Within r2SCAN, Zr<sub>6</sub>AuSn<sub>2</sub> (space group No. 189) is found to have a Zr–Au nearest-neighbor distance of 2.76 Å and a Zr–Sn nearest-neighbor distance of 2.99 Å.